triclinic Mg2SiGeO6 [P1, No. 1], -0.75% strain applied along the [001] axis
functional: GLLB-SC
calculated direct gap Eg,dir: 2.787 eV

Ag7Pb [Fm-3m]
functional: SevenNet-0 (machine-learned potential)
remark: without LO-TO splitting
ω_max(Γ): 145 cm-1

orthorhombic ScCuMg2S4 [Fmm2, No. 42]
functional: DFT-PBEsol
calculated E_gap: 2.0 eV

orthorhombic Al2MnGe [Cmcm, No. 63], ferromagnetic (001) sheets with alternating magnetization
functional: MS1
atomic volume: 15 Å3/atom

trigonal CrHfCN [P3m1, No. 156]
functional: hybrid DFT (HSE06)
remark: not the ground state
calculated E_gap: 0.0 eV

CsCl-type ZrCu, +3% strain applied along the [111] axis
functional: DFT-PBEsol
lowest optical-branch frequency at the BZ center (negative for an imaginary mode): 140.5 cm-1

cubic RhCoTa4 [F-43m, No. 216]
functional: TPSS
remark: not the ground state; doubtful: it includes the strain energy of another functional's geometry
E_f: 0.6 eV atom⁻¹

monoclinic CdBH5 [C2/c, No. 15], -1.5% biaxial (001) strain at constant perpendicular cell length
functional: GLLB-SC
calculated direct gap Eg,dir: 3.994 eV